Calculated properties

Q: What does ωB97M-V//r2SCAN+rVV10 give for CoCp(CO)2 adsorbed on amorphous SiO2 with 4.1 Si-CH3 per nm² (molecular adsorption, coverage 0.69 nm⁻²) (remark: not checked against measurements; one small patch, and a learned potential made the glass)?
A: The E_slab+ads − E_slab − E_ads,free is -0.74 eV.